At the r²SCAN level, YVO$_{3}$ in Pnma shows a formation energy from the elements of -3.30 eV per atom.
At the r²SCAN level, CuMg$_{2}$InSe$_{4}$ in Pmn2$_{1}$ shows a formation energy from the elements of -0.99 eV per atom.
At the vdW-DF-cx level, LaNbSi in P4/nmm shows a formation energy from the elements of -0.56 eV per atom.
According to r²SCAN, Y$_{5}$BSe$_{4}$ in I4/m has a formation energy from the elements of -1.78 eV per atom.
According to r²SCAN, Y$_{4}$N$_{3}$ in R-3m has a formation energy from the elements of -1.66 eV per atom.
At the r²SCAN level, Y$_{8}$Si$_{11}$ in Imm2 shows a formation energy from the elements of -0.79 eV per atom.
At the r²SCAN level, YAlTeO6 in P-31c shows a formation energy from the elements of -2.60 eV per atom.
According to r²SCAN+rVV10, Ti3ZnN in Cmcm has a formation energy from the elements of -1.04 eV per atom.
According to r²SCAN, Rb$_{3}$Tl$_{3}$Bi$_{2}$ in Cmcm has a formation energy from the elements of -0.34 eV per atom.
According to r²SCAN+rVV10, HgCd$_{3}$Se$_{4}$ in P-43m has a formation energy from the elements of -0.60 eV per atom.
At the r²SCANh level, Na2Nb4O11 in R-3c shows a formation energy from the elements of -2.82 eV per atom.
According to r²SCAN+rVV10, rock-salt ZrC in Fm-3m has a formation energy from the elements of -1.03 eV per atom. Experimentally, it has a formation enthalpy of -181.7 kJ/mol (B1, 298 K).
According to r²SCAN, ScHf5 in P-62m has a formation energy from the elements of -0.01 eV per atom.
At the r²SCAN level, Li2Cd5O5 in P3m1 shows a formation energy from the elements of -1.30 eV per atom.
According to r²SCAN, CdAlBiTe in Pca21 has a formation energy from the elements of -0.28 eV per atom.
According to r²SCAN, CrThN$_{2}$ in P4/mmm has a formation energy from the elements of -1.37 eV per atom.
According to r²SCAN, Rh4Zn3Sb in I4/mmm has a formation energy from the elements of -0.51 eV per atom.
According to r²SCAN, Sr3Pt4As4 in Pmmm has a formation energy from the elements of -1.02 eV per atom.
At the r²SCAN+rVV10 level, K$_{6}$PbSe$_{4}$ in P6$_{3}$mc shows a formation energy from the elements of -1.19 eV per atom.
At the r²SCAN level, ScMnGe in P-62m shows a formation energy from the elements of -0.68 eV per atom.
According to r²SCANh, MgFe$_{3}$Cr$_{8}$O$_{16}$ in P-4m2 has a formation energy from the elements of -2.38 eV per atom.
At the r²SCANh level, monoclinic Cu2SiS3 in Cc shows a formation energy from the elements of -0.60 eV per atom.
At the r²SCAN level, RhAg$_{7}$ in Fm-3m shows a formation energy from the elements of 0.08 eV per atom.
At the r²SCAN level, neodymium nickel antimonide (NdNi2Sb2) in P4/nmm shows a formation energy from the elements of -0.68 eV per atom.
At the r²SCAN level, zirconia (ZrO$_{2}$) in P2$_{1}$/m shows a formation energy from the elements of -3.72 eV per atom. As measured, ZrO2 (phase not stated) has a formation enthalpy of -1097 kJ/mol (298 K).
According to r²SCAN+rVV10, NaInS2 in I-42d has a formation energy from the elements of -1.05 eV per atom.
At the r²SCAN level, Y$_{3}$PdO in Pnma shows a formation energy from the elements of -1.66 eV per atom.
At the r²SCAN level, NP-LaPdSn shows a formation energy from the elements of -0.97 eV per atom.
According to r²SCAN, Zn$_{3}$Ta$_{2}$O$_{8}$ in C2/c has a formation energy from the elements of -2.43 eV per atom.
According to r²SCAN, Lu2ZrO5 in C2/m has a formation energy from the elements of -3.74 eV per atom.
At the HSE06 level, ZnBeSi$_{2}$N$_{4}$ in Pc shows a formation energy from the elements of -1.06 eV per atom.
According to r²SCAN, Cu$_{6}$TaNbTe$_{8}$ in P-4m2 has a formation energy from the elements of -0.34 eV per atom.